First-principles data

At the PBEsol ΔSCF on r²SCAN+rVV10 geometries level, a surface Ta atom (bonded to 5 N, and to Cl of the adsorbate; 0.6 Å below the adsorbate-free surface's top heavy atom; one of 4 alike) beside reacted SiCl4 (split into Si (on N) and 4 × Cl (on Ta)) on bare, distorted (100) surface of cubic TaN (coverage 0.65 per nm²) (remark: its lab check passed, but had no case like this; the thin slab distorts; the surface is metastable, as it has a lower form; the slab is probably too thin, so it may be 0.4 eV off; other products may be lower) shows a ΔEB(Ta 4f7/2) relative to the substrate line of -0.12 eV.